We ran r²SCAN on the B-Mn pair (B$_{Ga}$–Mn$_{Ga}$) in hexagonal GaN (charge +1, C1 symmetry, local vibrational mode: the 3rd highest of 10) (remark: may lie within the host's longitudinal optical band) and found that its isotope shift of the harmonic wavenumber (¹⁰B in place of ¹¹B at the defect's B) is 14.0 cm-1.

We ran r²SCAN on a substitutional O impurity at the P site (O$_{P}$) in cubic InP in F$\bar{4}$3m (charge 0, Td symmetry, local vibrational mode: the only one, 3-fold degenerate, in a phonon gap) (remark: its lab check passed, but had no case like this; may depend on the cell's size and k-points) and found that its isotope shift of the harmonic wavenumber (¹⁸O in place of ¹⁶O at the defect's O) is -13.0 cm-1.

When the N-F pair (N$_{Ge}$–F$_{i}$) in diamond-cubic Ge (at the measured lattice, charge 0, C1 but nearly Cs symmetry, local vibrational mode: the 4th highest of 4) is calculated with r²SCAN (remark: the structure may be metastable in r2SCAN), the isotope shift of the harmonic wavenumber (¹⁵N in place of ¹⁴N at the defect's N) is -9.4 cm-1.

When the C-C pair (C$_{O}$–C$_{O}$) in Hf1 O2 in Pca2$_1$ (charge -1, at a 4-fold site of O, C1 symmetry, local vibrational mode: the 2nd highest of 2, an asymmetric Hf-C-Hf stretch) is calculated with r²SCAN (remark: its lab check passed, but had no case like this; may lie within the host's longitudinal optical band), the isotope shift of the harmonic wavenumber (¹³C in place of ¹²C at both of the defect's C) is -23.6 cm-1 and the isotope shift of the harmonic wavenumber (¹⁸O in place of ¹⁶O at a nearby O) is -3.0 cm-1.